1. C22H12MnO8 [P-1]: r2SCAN+rVV10 first moment of the normalized manganese partial phonon density of states 181 1/cm, first moment of the normalized hydrogen partial phonon density of states 1666 1/cm, first moment of the normalized carbon partial phonon density of states 894 1/cm, first moment of the normalized oxygen partial phonon density of states 498 1/cm
2. GdCoSi [P4/nmm]: r²SCAN first moment of the normalized gadolinium partial phonon density of states 105 1/cm, first moment of the normalized cobalt partial phonon density of states 223 1/cm, first moment of the normalized silicon partial phonon density of states 315 1/cm
3. InGeWO6 [P42nm]: r2SCAN+U first moment of the normalized indium partial phonon density of states 185 1/cm, first moment of the normalized germanium partial phonon density of states 266 1/cm, first moment of the normalized tungsten partial phonon density of states 189 1/cm, first moment of the normalized oxygen partial phonon density of states 481 1/cm
4. La3O3S [R-3]: r²SCAN first moment of the normalized lanthanum partial phonon density of states 133 1/cm, first moment of the normalized oxygen partial phonon density of states 333 1/cm, first moment of the normalized sulfur partial phonon density of states 212 1/cm
5. MgCu6O8 [Fm-3m]: r²SCAN first moment of the normalized copper partial phonon density of states 242 1/cm, first moment of the normalized magnesium partial phonon density of states 272 1/cm, first moment of the normalized oxygen partial phonon density of states 455 1/cm
6. AlNaK2P2 [Ibam]: r2SCAN+rVV10 first moment of the normalized potassium partial phonon density of states 111 1/cm, first moment of the normalized sodium partial phonon density of states 189 1/cm, first moment of the normalized aluminum partial phonon density of states 284 1/cm, first moment of the normalized phosphorus partial phonon density of states 230 1/cm
7. alpha-NbO2 [I41/a]: r²SCAN first moment of the normalized niobium partial phonon density of states 237 1/cm, first moment of the normalized oxygen partial phonon density of states 423 1/cm
8. YPt2In [P63/mmc]: r²SCAN first moment of the normalized yttrium partial phonon density of states 140 1/cm, first moment of the normalized platinum partial phonon density of states 90 1/cm, first moment of the normalized indium partial phonon density of states 131 1/cm
9. Ag3SO4F [P-43m]: r²SCAN first moment of the normalized silver partial phonon density of states 70 1/cm, first moment of the normalized sulfur partial phonon density of states 655 1/cm, first moment of the normalized oxygen partial phonon density of states 480 1/cm, first moment of the normalized fluorine partial phonon density of states 198 1/cm
10. Al2Sr3P4 [C2/c]: r²SCAN first moment of the normalized strontium partial phonon density of states 110 1/cm, first moment of the normalized aluminum partial phonon density of states 291 1/cm, first moment of the normalized phosphorus partial phonon density of states 248 1/cm
11. Al16Pd7Ti6 [Fm-3m]: r²SCAN first moment of the normalized titanium partial phonon density of states 184 1/cm, first moment of the normalized palladium partial phonon density of states 144 1/cm, first moment of the normalized aluminum partial phonon density of states 286 1/cm
12. Zr2Sb [I4/mmm]: r²SCAN first moment of the normalized zirconium partial phonon density of states 152 1/cm, first moment of the normalized antimony partial phonon density of states 143 1/cm
13. CrBeCsSe3 [Cmcm]: r2SCAN+rVV10 first moment of the normalized cesium partial phonon density of states 63 1/cm, first moment of the normalized beryllium partial phonon density of states 432 1/cm, first moment of the normalized chromium partial phonon density of states 211 1/cm, first moment of the normalized selenium partial phonon density of states 146 1/cm
14. Sc2Cu2O5 [Pna21]: r²SCAN first moment of the normalized copper partial phonon density of states 205 1/cm, first moment of the normalized scandium partial phonon density of states 265 1/cm, first moment of the normalized oxygen partial phonon density of states 429 1/cm
15. Nb3Si [I-4]: r²SCAN first moment of the normalized niobium partial phonon density of states 167 1/cm, first moment of the normalized silicon partial phonon density of states 340 1/cm
16. RuTaP [Pnma]: r²SCAN phonon band centre 225 1/cm, first-moment Debye temperature 432 K, largest gap in the vibrational density of states (VDOS) 64 1/cm, zero-point vibrational energy 41.9 meV per atom, gravimetric heat capacity at constant volume (298 K) 0.213 J/(g K)
17. FeY2O5 [Pnma]: r2SCAN+U first moment of the normalized yttrium partial phonon density of states 178 1/cm, first moment of the normalized iron partial phonon density of states 303 1/cm, first moment of the normalized oxygen partial phonon density of states 402 1/cm
18. smithsonite (ZnCO3): r²SCAN first moment of the normalized zinc partial phonon density of states 166 1/cm, first moment of the normalized carbon partial phonon density of states 1019 1/cm, first moment of the normalized oxygen partial phonon density of states 540 1/cm
19. CsReH5P3O12 [P-1]: r²SCAN first moment of the normalized cesium partial phonon density of states 48 1/cm, first moment of the normalized rhenium partial phonon density of states 188 1/cm, first moment of the normalized hydrogen partial phonon density of states 1591 1/cm, first moment of the normalized phosphorus partial phonon density of states 628 1/cm, first moment of the normalized oxygen partial phonon density of states 509 1/cm
20. ZrSiS [P4/nmm]: r²SCAN phonon band centre 256 1/cm, first-moment Debye temperature 491 K, largest gap in the vibrational density of states (VDOS) 0 1/cm, zero-point vibrational energy 47.6 meV per atom, gravimetric heat capacity at constant volume (298 K) 0.432 J/(g K)
21. ZrS2 [Fd-3m]: r²SCAN first moment of the normalized zirconium partial phonon density of states 152 1/cm, first moment of the normalized sulfur partial phonon density of states 245 1/cm
22. AgSbTeO6 [P-31c]: r²SCAN first moment of the normalized silver partial phonon density of states 75 1/cm, first moment of the normalized antimony partial phonon density of states 230 1/cm, first moment of the normalized tellurium partial phonon density of states 248 1/cm, first moment of the normalized oxygen partial phonon density of states 464 1/cm
23. AlPTe4 [P-42c]: r2SCAN+rVV10 first moment of the normalized aluminum partial phonon density of states 282 1/cm, first moment of the normalized phosphorus partial phonon density of states 302 1/cm, first moment of the normalized tellurium partial phonon density of states 90 1/cm
24. BiNaF6 [R-3]: r²SCAN first moment of the normalized sodium partial phonon density of states 195 1/cm, first moment of the normalized bismuth partial phonon density of states 149 1/cm, first moment of the normalized fluorine partial phonon density of states 280 1/cm
25. Ag3NSeO3 [R3c]: r²SCAN first moment of the normalized silver partial phonon density of states 89 1/cm, first moment of the normalized nitrogen partial phonon density of states 523 1/cm, first moment of the normalized selenium partial phonon density of states 307 1/cm, first moment of the normalized oxygen partial phonon density of states 408 1/cm
26. CoBa2F6 [Cmce]: r2SCAN+U first moment of the normalized barium partial phonon density of states 108 1/cm, first moment of the normalized cobalt partial phonon density of states 219 1/cm, first moment of the normalized fluorine partial phonon density of states 241 1/cm
27. MgCd3O4 [P-43m]: r²SCAN first moment of the normalized magnesium partial phonon density of states 341 1/cm, first moment of the normalized cadmium partial phonon density of states 120 1/cm, first moment of the normalized oxygen partial phonon density of states 408 1/cm
28. C8H10CoN4O6S2 [P-1]: r2SCAN+rVV10 first moment of the normalized cobalt partial phonon density of states 166 1/cm, first moment of the normalized carbon partial phonon density of states 915 1/cm, first moment of the normalized oxygen partial phonon density of states 469 1/cm, first moment of the normalized nitrogen partial phonon density of states 770 1/cm, first moment of the normalized hydrogen partial phonon density of states 1688 1/cm, first moment of the normalized sulfur partial phonon density of states 266 1/cm
29. CoZrSi [Pnma]: r²SCAN first moment of the normalized zirconium partial phonon density of states 172 1/cm, first moment of the normalized cobalt partial phonon density of states 197 1/cm, first moment of the normalized silicon partial phonon density of states 333 1/cm
30. NaLi3(NH2)4 [I-4]: r²SCAN first moment of the normalized sodium partial phonon density of states 177 1/cm, first moment of the normalized lithium partial phonon density of states 403 1/cm, first moment of the normalized nitrogen partial phonon density of states 430 1/cm, first moment of the normalized hydrogen partial phonon density of states 1559 1/cm
31. WNbBa2N5 [Cmc21]: r²SCAN first moment of the normalized barium partial phonon density of states 104 1/cm, first moment of the normalized niobium partial phonon density of states 221 1/cm, first moment of the normalized tungsten partial phonon density of states 191 1/cm, first moment of the normalized nitrogen partial phonon density of states 485 1/cm
32. BeMgS2 [I-42d]: r²SCAN first moment of the normalized magnesium partial phonon density of states 267 1/cm, first moment of the normalized beryllium partial phonon density of states 468 1/cm, first moment of the normalized sulfur partial phonon density of states 264 1/cm